Computed values

According to HSE, O on C's site next to a vacancy of Si in 4H-SiC in P63mc (on the hexagonal site of C and the quasi-cubic site of Si, net spin 2 μB at charge 0 and 1 μB at charge -1) (remark: such values missed their lab check) has a PL FWHM (0 K, electron capture, initial charge 0) of 0.34 eV and a photoluminescence linewidth at 0 K for recombination of a valence-band hole with the defect in charge state -1 of 0.38 eV.
According to HISS, arsenic incorporated on the silicon sublattice in alpha-quartz silicon dioxide in P3_221 (spin-polarized, total moment 0 μB at charge state +1 and 1 μB at charge state 0) (remark: one charge is never the lowest (negative U); such values missed their lab check) has a photoluminescence linewidth at 0 K for recombination of a valence-band hole with the defect in charge state 0 of 0.75 eV.
According to DD-r²SCAN, manganese on a lattice site in diamond cubic silicon in Fd-3m (spin-polarized, total moment 3 μB at charge state 0 and 4 μB at charge state -1) (remark: may be a broken-symmetry spin state; such values missed their lab check) has a PL FWHM (0 K, electron capture, initial charge 0) of 0.10 eV and a photoluminescence linewidth at 0 K for recombination of a valence-band hole with the defect in charge state -1 of 0.10 eV.
At the DD-r²SCAN level, sulfur incorporated on the silicon sublattice in zinc-blende SiGe in F-43m (ordered alloy, total magnetic moment 1 μB for q = +1 and 0 μB for q = 0) (remark: such values missed their lab check) shows a PL FWHM (0 K, electron capture, initial charge +1) of 0.06 eV and a photoluminescence linewidth at 0 K for recombination of a valence-band hole with the defect in charge state 0 of 0.06 eV.
According to HISS, a cobalt interstitial in monoclinic hafnium dioxide in P2_1/c (spin-polarized, total moment 2 μB at charge state +3 and 1 μB at charge state +2) (remark: such values missed their lab check) has a PL FWHM (0 K, electron capture, initial charge +3) of 0.53 eV.
At the HSE level, rhodium incorporated on the aluminum sublattice in sapphire (aluminium oxide) (spin-polarized, total moment 1 μB at charge state -3 and 0 μB at charge state -4) (remark: one charge is never the lowest (negative U); an unsure charge correction; such values missed their lab check) shows a photoluminescence linewidth at 0 K for recombination of a valence-band hole with the defect in charge state -4 of 0.61 eV.
At the HSE level, the silicon self-interstitial in β-silicon nitride (spin-polarized, total moment 1 μB at charge state +1 and 0 μB at charge state 0) (remark: the spin is unsure; such values missed their lab check) shows a PL FWHM (0 K, electron capture, initial charge +1) of 0.41 eV and a photoluminescence linewidth at 0 K for recombination of a valence-band hole with the defect in charge state 0 of 0.51 eV.
At the DD-r²SCAN level, tin incorporated on the zinc sublattice in zinc-blende ZnS (spin-polarized, total moment 0 μB at charge state +2 and 1 μB at charge state +1) (remark: such values missed their lab check) shows a PL FWHM (0 K, electron capture, initial charge +2) of 0.39 eV and a photoluminescence linewidth at 0 K for recombination of a valence-band hole with the defect in charge state +1 of 0.35 eV.